{"compound": "monoclinic PbCd4S3Se2", "space_group": "C2/m", "method": "r2SCAN meta-GGA", "theoretical lowest direct band-gap energy E_dir [eV]": 1.479}
{"compound": "tetragonal WO3", "space_group": "P4/ncc", "system": "+2.4% uniaxial strain along [100]", "method": "r2SCAN meta-GGA", "theoretical band gap E_g [eV]": 0.9, "experimental value": "unstrained WO3 (phase not stated): band gap 2.8 eV (orthorhombic)"}
{"compound": "tetragonal MgSn5O6", "space_group": "P4mm", "system": "at 3 GPa", "method": "r²SCAN+rVV10", "remark": "doubtful: the gap is so narrow that the bands may be crossed or inverted", "theoretical band gap E_g [eV]": 0.1}
{"compound": "tetragonal URuGa5", "space_group": "P4/mmm", "system": "+1.2% shear strain between [110] and [001]", "method": "HSE06 hybrid DFT", "remark": "not the ground state", "theoretical band gap E_g [eV]": 0.0}
{"compound": "Ti2Mn2Ir2AlGe", "space_group": "P-4m2", "method": "r2SCAN meta-GGA", "lowest ω_opt(Γ) (< 0 if imaginary) [1/cm]": 121.7}
{"compound": "hexagonal MoRuSi", "space_group": "P-6m2", "system": "on the lattice of MoRuGe", "method": "r²SCAN+rVV10", "theoretical band gap E_g [eV]": 0.0}
{"compound": "monoclinic Cd5ZnS2Te4", "space_group": "Cm", "system": "+3% biaxial strain in the (001) plane", "method": "HSE06 hybrid DFT", "mean atomic volume [Å³/atom]": 32}
{"compound": "trigonal Ba3Mg2Cu2As4", "space_group": "P-3m1", "method": "HSE06 hybrid DFT", "threshold energy for strong absorption (10 per micrometer) [eV]": 1.946, "R at 589 nm [%]": 35.42, "index of refraction at 589 nm": 3.847, "k at 589 nm": 0.579, "index of refraction at 193 nm": 1.505, "k at 193 nm": 2.314}
{"compound": "triclinic RbGaBr6", "space_group": "P1", "method": "r2SCAN meta-GGA", "remark": "doubtful", "hole effective mass (harmonic mean over directions) [m0]": 3.169}
{"compound": "rhombohedral Li8SF6", "space_group": "R-3", "method": "PET-MAD-S 1.6+D3(BJ) (machine-learned potential)", "remark": "without LO-TO splitting", "maximum zone-center phonon frequency (no LO-TO splitting) [1/cm]": 585}
{"compound": "cubic ordered Mg0.75Hg0.25S", "space_group": "P-43m", "method": "optB88-vdW", "Hill-averaged Poisson ratio": 0.356, "longitudinal sound speed in the polycrystalline material [km/s]": 4.785, "polycrystalline shear wave velocity [km/s]": 2.261, "elastic Debye temperature θ_D [K]": 263.9}
{"compound": "rhombohedral Y4PdAu2Zn", "space_group": "R-3m", "method": "OFR2", "theoretical band gap E_g [eV]": 0.0}
{"compound": "monoclinic Y2InGaAl3N7", "space_group": "Cm", "method": "r2SCAN meta-GGA", "average electron effective mass [m0]": 0.28}
{"compound": "tetragonal Hf8NiPd", "space_group": "P4/mmm", "system": "-1% uniaxial strain along [110]", "method": "r2SCAN meta-GGA", "average strain perpendicular to the loading direction [%]": 0.383}
{"compound": "tetragonal Ru2CoPt4Ti", "space_group": "P4/mmm", "method": "PET-OMat-S (machine-learned potential)", "remark": "not the ground state; without LO-TO splitting", "maximum zone-center phonon frequency (no LO-TO splitting) [1/cm]": 256}
{"compound": "Ti5ZnGa2", "space_group": "I4/mmm", "method": "SevenNet-0 (machine-learned potential)", "polycrystalline shear modulus in the Voigt-Reuss-Hill approximation [GPa]": 20.44, "aggregate Young's modulus Y (VRH) [GPa]": 57.94, "elastic tensor component C11 [GPa]": 136.4, "elastic tensor component C12 [GPa]": 97.49, "elastic tensor component C13 [GPa]": 110.1, "elastic tensor component C33 [GPa]": 147.6}
{"compound": "tetragonal Ni9ZnBi2", "space_group": "P4/mmm", "method": "HSE06 hybrid DFT", "theoretical band gap E_g [eV]": 0.0}
{"compound": "monoclinic TiPd2Ag4", "space_group": "C2/m", "system": "-0.5% uniaxial strain along [010]", "method": "EAM (force field)", "remark": "doubtful: it relaxed to a cell whose proportions differ from the given one's by over 8%", "mean atomic volume [Å³/atom]": 16}
{"compound": "Ca2ZnS3", "space_group": "P-3m1", "method": "r2SCAN meta-GGA", "compression modulus [GPa]": 71}
{"compound": "tetragonal SiC", "space_group": "I-4", "method": "HSE06 hybrid DFT", "average electron effective mass [m0]": 0.28, "experimental value": "SiC (α, P63mc): electron mass 0.6 m_e (averaged effective mass)"}
{"compound": "Sn5Si4C", "space_group": "Imm2", "method": "r2SCAN meta-GGA", "DOS within ~0.2 eV of E_F [states/eV per atom]": 0.197}
{"compound": "monoclinic MnMoO4", "space_group": "C2/c", "method": "r²SCAN+rVV10", "remark": "not the ground state", "theoretical band gap E_g [eV]": 0.8}
{"compound": "orthorhombic HgAs2", "space_group": "Pna2_1", "method": "LAK", "theoretical band gap E_g [eV]": 0.7}
{"compound": "tetragonal AgCd2AlTe4", "space_group": "I-42m", "method": "DFT-LDA", "compression modulus [GPa]": 51}
{"compound": "monoclinic Co2Ni3PtSn6", "space_group": "Pm", "method": "r2SCAN meta-GGA", "formation energy [eV per atom]": 0.0}
{"compound": "YTaGa", "space_group": "P4/nmm", "method": "BEEF-vdW", "formation energy [eV per atom]": -0.3}
{"compound": "tetragonal Sr2CuPd3P4", "space_group": "P-4m2", "method": "PBEsol+DMFT", "largest lasting magnetic moment of any d shell in the paramagnetic regime [μB]": 0.029, "largest instantaneous d-shell magnetic moment [μB]": 0.796, "ratio of the quasiparticle effective mass to the band mass": 1.016}
{"compound": "orthorhombic C2N2S", "space_group": "Pbca", "method": "HSE06+D3(BJ)", "theoretical lowest direct band-gap energy E_dir [eV]": 4.936}
{"compound": "Nb9Cu", "space_group": "Cmmm", "method": "DFT (PBEsol)", "mean atomic volume [Å³/atom]": 17}
{"compound": "rhombohedral In2BiTe", "space_group": "R-3m", "method": "MACE-MPA-0 (machine-learned potential)", "elastic tensor component C44 [GPa]": 22.53, "Hill-averaged Poisson ratio": 0.347, "longitudinal sound speed in the polycrystalline material [km/s]": 2.744, "polycrystalline shear wave velocity [km/s]": 1.327, "elastic Debye temperature θ_D [K]": 141.3}
{"compound": "rhombohedral ordered In0.125Ga0.375Al0.5As", "space_group": "R3m", "method": "r2SCAN meta-GGA", "average electron effective mass [m0]": 0.09}
{"compound": "HfVRuNi", "space_group": "P4mm", "method": "r2SCAN meta-GGA", "DOS within ~0.2 eV of E_F [states/eV per atom]": 0.990, "average band velocity magnitude at E_F [10⁵ m/s]": 2.427}